Calculated properties

- amorphous Sn51Si29W20 oxide: r²SCAN (remark: a learned potential made the glass) static k value 9.86
- Si<sub>0.55</sub>B<sub>0.36</sub>Zr<sub>0.09</sub>O<sub>1.82</sub> glass: r²SCAN (remark: a learned potential made the glass) static k value 4.31
- Ta<sub>0.63</sub>Al<sub>0.25</sub>W<sub>0.07</sub>Zr<sub>0.05</sub>O<sub>2.26</sub> glass: r²SCAN (remark: a learned potential made the glass) static k value 16.2
- silicon boron oxynitride glass (B/(Si+B) = 0.27, N/(N+O) = 0.25): r²SCAN (remark: a learned potential made the glass) static k value 4.47
- Ti<sub>0.69</sub>Nb<sub>0.19</sub>Hf<sub>0.12</sub>O<sub>2.1</sub> glass: r²SCAN (remark: a learned potential made the glass) static k value 26.2
- amorphous As33S39Se28: r²SCAN (remark: a learned potential made the glass) static k value 8.12
- Zr<sub>0.51</sub>Pb<sub>0.29</sub>Ti<sub>0.2</sub>O<sub>1.71</sub> glass: r²SCAN (remark: a learned potential made the glass) static k value 22.7
- amorphous 59SiO$_2$·10.2Al$_2$O$_3$·10.2B$_2$O$_3$·20.5MgO: r²SCAN (remark: a learned potential made the glass) static k value 5.48
- amorphous As19S44Se37: r²SCAN (remark: a learned potential made the glass) static k value 7.41
- In<sub>0.2</sub>Si<sub>0.22</sub>Se<sub>0.58</sub> glass: r²SCAN (remark: a learned potential made the glass) static k value 12.7
- silicon oxynitride glass (N/(N+O) = 0.88): r²SCAN (remark: a learned potential made the glass) static k value 7.75
- aluminum silicon boron oxynitride glass (Si/(Al+Si+B) = 0.35, B/(Al+Si+B) = 0.26, N/(N+O) = 0.12): r²SCAN (remark: a learned potential made the glass) static k value 5.92